## HfNi2As2 in I4/mmm
HSE06 results
remark: doubtful: it includes the strain energy of another functional's geometry
heat of formation: -0.52 eV per atom